DFT results

defect chalcopyrite cadmium indium selenide [I$\bar{4}$]; r²SCAN+rVV10; average volume per atom 28.6 A^3/atom
Bi$_2$SnO$_5$ [Cmc2$_1$]; DFT (r2SCAN); average volume per atom 15.9 A^3/atom